{"formula": "clean Pd(111)", "case": "O atom (bonded to H and C, and to Pd of the surface) of intact adsorbed iPrOH, coverage 0.95 per nm²", "xc": "RPBE ΔSCF on r2SCAN+rVV10 geometries", "binding energy of the O 1s photoemission line (zero at the Fermi level, calibrated using one measured line) [eV]": 532.33}
{"formula": "α-GaN", "case": "In substitutional on Ga next to the Be interstitial, charge +2", "xc": "r²SCAN", "average Bader charge of 3 Ga atoms 3.9 Å from the defect center [e]": 1.59, "Bader partial charge q on one nitrogen atom lying 4.6 Å from the defect center [e]": -1.61}
{"formula": "α-cristobalite SiO2(101) with 4.9 single silanols per nm²", "case": "band of the Ge-O stretch of OH bonded to Ge (one mode per cell) at the reacting site before the step Ge-O-H* + Hf(NMe2)4 → Ge-O-Hf(NMe2)3* + HNMe2 (earlier: GeCl4 binds at O-H and loses Cl as HCl, then H2O replaces the grafted group's Cl with OH, releasing HCl (three times)), 1.6 nm² cell", "xc": "rev-vdW-DF2", "mean internuclear distance r of the bonds taking part in the stretch [angstrom]": 1.773}
{"formula": "lead on the nitrogen site in freestanding monolayer h-BN", "xc": "rev-vdW-DF2", "remark": "the conduction band edge is a weakly bound state; such values missed their lab check", "(2+/+) level's depth below the conduction band minimum [eV]": 6.26, "(+/0) level's depth below the conduction band minimum [eV]": 3.42, "(0/−) level's depth below the conduction band minimum [eV]": 1.19}
{"formula": "amorphous 2:3:1 indium-gallium-zinc oxide", "case": "O atom (bonded to 2 In and 1 Ga; 2.72 Å from the defect) at an O vacancy (charge 0; the missing O was bonded to 2 In, 1 Ga and 1 Zn; nearest metals Zn at 1.4 Å, In at 1.8 Å, In at 2.3 Å, Ga at 2.7 Å and Ga at 3.8 Å)", "xc": "HSE06 on r2SCAN geometries", "remark": "such values missed their lab check; a learned potential made the glass", "NQCC C_Q for ¹⁷O [MHz]": 4.15}
{"formula": "Ti5Si3", "sg": "P63/mcm", "case": "Ge diffusion by exchange with a vacancy, starting from Ge on Ti's site and a vacancy of Ti, whose lowest pair has Ge moved to Si's site", "xc": "RPBE on r2SCAN geometries", "remark": "the same calculation in r2SCAN missed its lab check; an upper bound", "Q at fixed vacancy concentration [eV]": 1.98}
{"formula": "otherwise H-passivated Si(001)-(2×1) surface", "case": "band of the antisymmetric Si-H stretch of SiH3 bonded to Si (mixed with the antisymmetric Si-H stretch of SiH3 bonded to C; one mode per cell) at the reacting site after the step Si2H6(g) → SiH3* + SiH3* (at the two atoms of one dimer (bare Si and bare C)), 2.4 nm² cell", "xc": "GGA-PBEsol", "remark": "the product may have lower forms", "harmonic vibrational frequency [cm⁻¹]": 2139}
{"formula": "elementary step CH3CH(CH3)OH* ⟶ CH3C(CH3)OH* + H* on a Ru(0001) surface precovered with hexafluoroacetylacetonate at 1.3 nm⁻²", "case": "1.59 nm² cell, hfac: hexafluoroacetylacetonate", "xc": "optB88-vdW//rev-vdW-DF2", "remark": "the same calculation in rev-vdW-DF2 missed its lab check on clean surfaces' barriers", "activation energy (E_a) relative to the adsorbed reactant state [eV]": 1.07}
{"formula": "Cu2O", "sg": "Pn-3m", "case": "Mg substitutional on Cu next to a vacancy on the Cu sublattice, charge 0, atom: O with 3 Cu at 1.86 Å and 1 Mg at 2.00 Å, 1.6 Å from the defect", "xc": "r2SCAN ΔSCF", "remark": "such values missed their lab check", "ΔE_B(O 1s) relative to the perfect crystal [eV]": -0.39, "initial-state term of ΔE_B(O 1s) (defective minus perfect crystal) [eV]": -0.48, "final-state term of the O 1s CLS (referenced to the defect-free bulk) [eV]": 0.09}
{"formula": "a Ga vacancy near the interface of pseudomorphic Al0.25Ga0.75N on GaN(0001)", "case": "1.6 Å into the GaN from interface 2, the N face, (000-1), of GaN against Al0.25Ga0.75N, at a site bonded to 4 N", "xc": "TASK", "remark": "one site in one model; the same calculation in HSE06 missed its lab check", "E(0/-1) − E_V, with E_V of GaN [eV]": 0.84, "E(-1/-2) − E_V, with E_V of GaN [eV]": 1.30, "E(-2/-3) − E_V, with E_V of GaN [eV]": 1.74}
{"formula": "Al3Ru2", "sg": "I4/mmm", "case": "Co diffusion by exchange with a vacancy, on Al's site, paired with a vacancy of Al", "xc": "RPBE on r2SCAN geometries", "remark": "not checked against measurements", "solute–vacancy binding energy (positive = attractive) [eV]": 0.17}
{"formula": "monoclinic HfO2", "sg": "P21/c", "case": "Sr substitutional on Hf next to a Zr substitutional on Hf, charge -1, spin 1/2, about C1 symmetry, nucleus: Sr with 7 O at 2.28 to 2.48 Å, part of the defect, 2.37 Å from the atom with the most spin", "xc": "HSE", "remark": "the isotropic part lacks core polarization", "⁸⁷Sr principal hyperfine coupling constant of smallest magnitude [MHz]": -11.5, "⁸⁷Sr principal hyperfine coupling constant of intermediate magnitude [MHz]": -11.6, "⁸⁷Sr hyperfine principal component A_zz (largest in magnitude) [MHz]": -28.3}
{"formula": "amorphous InZnO_x (In/Zn = 1/3)", "case": "Zn atom (neighbours O at 1.86, 1.89 and 1.94 Å; nearest metal Zn at 3.04 Å; 2.13 Å from the defect) at an O vacancy (charge +2; the missing O was bonded to 1 In and 3 Zn; nearest metals Zn at 2.1 Å, Zn at 2.1 Å, In at 2.5 Å, Zn at 2.8 Å and In at 3.3 Å)", "xc": "HSE06 on r2SCAN geometries", "remark": "such values missed their lab check; a learned potential made the glass", "nuclear quadrupole coupling constant C_Q of ⁶⁷Zn [MHz]": 53.4, "EFG tensor asymmetry": 0.44}
{"formula": "an NbOI2-type monolayer of NbOClBr (Cl above, Br below)", "case": "in a form with the cell's two metals shifted opposite ways, on its own relaxed lattice", "xc": "r²SCAN", "remark": "not checked against measurements", "E − E_polar [meV per 8-atom cell]": 4.52}
{"formula": "Sn_In point defect close to the interface of amorphous HfO2 on amorphous In3GaZn2O8", "case": "4.0 Å into the amorphous In3GaZn2O8 from interface 2, at a site bonded to 5 O", "xc": "r²SCAN", "remark": "one site in one model; shallow levels aren't counted", "most stable charge state over the full E_F range of the a-In3GaZn2O8 bandgap [e]": 1}
{"formula": "clean Ir(111)", "case": "band of the Al-Cl stretch of Cl bonded to Al and Ir (one mode per cell) at the reacting site after the step AlCl3 → AlCl2* + Cl*, 1.0 nm² cell", "xc": "GGA-PBEsol", "remark": "such values missed their lab check in r2SCAN+rVV10; the product may have lower forms", "harmonic vibrational frequency [cm⁻¹]": 366}
{"formula": "reaction SiH3CH3* → CH3* + SiH3* on Si-terminated tetragonal MoSi2(112) precovered with 3.6 (Cp) per nm²", "case": "1.65 nm² cell", "xc": "RPBE//rev-vdW-DF2", "remark": "the barrier may be too high, as the path starts above the reactants' lowest state; the layer rearranges into a higher form than its reference, and a lower one may exist; the search may have missed a lower arrangement of the layer; the clean surface was searched harder than the layer; the clean surface's cell may differ in width; it binds differently on the clean surface", "ΔΔE_TS (covered − clean, each vs. gas phase) [eV]": 1.73}
{"formula": "Ge(111) with a single bromine atom chemisorbed on each first-layer germanium atom", "case": "etch step (*Ge)3GeBr + H(g) → (*Ge)2GeHBr + *Ge• (H• breaking the Ge-Ge back bond), 1.25 nm² cell", "xc": "HSE06-D3(BJ)//r2SCAN+rVV10", "remark": "its electronic state is in doubt; its k-points omit Γ, so the gap may be too wide", "computed bandgap of the thin slab with surface states in the adsorbed-product configuration [eV]": 0.32}
{"formula": "an extra Re atom in amorphous Mo2C", "case": "relaxed from the largest voids, mean over sites", "xc": "r²SCAN", "remark": "a learned potential made the glass", "net Bader charge on Re in the relaxed resting position [e]": 0.02, "atomic volume of Re at its relaxed site from Bader analysis [Å3]": 15.6, "m_Re at the local minimum [μB]": 0, "d_NN of Re at its relaxed site [angstrom]": 2.08}
{"formula": "zinc-blende InP", "case": "S substitutional on P next to a vacancy on the In sublattice, charge 0, spin 1, about Cs symmetry, nucleus: In with 4 P at 2.55 to 2.57 Å, 2.55 Å from the atom with the most spin, mean of 2 alike", "xc": "DD-PBE0 on HSE06 geometries", "remark": "the ground state is unsure", "atomic spin population (Voronoi partitioning) [electrons]": 0.007}
{"formula": "the second transition state in the aqueous oxidation of the Si-H bond of SiH2(OH)-H by HO2⁻", "case": "3 further explicit waters, etchant at 1 mol/L, multistep oxidation; at this point: H-O forms, Si-H breaks, O-O breaks and H transfer", "xc": "ωB97M-V/SMD//B3LYP-D4", "Wiberg bond index (WBI) for the Si-H bond to the departing group": 0.56, "IAO partial charge of the central Si [e]": 1.13, "leaving-hydrogen IAO charge [e]": -0.19}
{"formula": "second transition state in the aqueous cleavage of the Ti-N bond of Ti(OH)3-NHTi(OH)3 (a cluster model of the oxidised surface of a nitride of Ti) by HF2⁻ with NH4⁺", "case": "3 further explicit waters, etchant at 1 mol/L, its parts already together, a path on which the metal first binds the new group; at this point: Ti-F forms", "xc": "B3LYP-D4/C-PCM", "magnitude of the imaginary wavenumber [cm⁻¹]": 59, "bond angle between the attacking and departing groups [°]": 79}
{"formula": "substrate-free ZrO2 film with a thickness of 8 cation layers, cut parallel to the (101) plane of the polar Pca21 crystal", "case": "polar axis c, with 3 × (O replaced by NH) on each face per 37 Å² cell", "xc": "HSE06 on r2SCAN+rVV10 geometries", "remark": "this method missed its lab check; it may have no barrier to the lower form; sensitive to the arrangement of H; only metastable; the k-mesh can miss a band edge", "ionization energy from the bulk VBM at the positive polar surface [eV]": 5.71, "ionization energy from the bulk VBM at the negative polar surface [eV]": 7.39}
{"formula": "reaction SiH3N(CH3)2* → SiH2N(CH3)2* + H* on Ni/Si-terminated NiSi(111) precovered with 1.9 (Cp) per nm²", "case": "1.54 nm² cell", "xc": "harmonic transition-state theory on rev-vdW-DF2", "remark": "this method missed its lab check on clean surfaces' barriers; an adsorbed state may be short-lived; the saddle has no imaginary mode on a rigid slab; the saddle is mainly another motion than the bond's breaking; may be too fast, as any rise to the separated fragments isn't counted", "log10 of the forward rate coefficient in s⁻¹ at 200 °C": 11.4, "log10 of the forward rate coefficient in s⁻¹ at 300 °C": 11.6, "log10 of the forward rate coefficient in s⁻¹ at 400 °C": 11.7}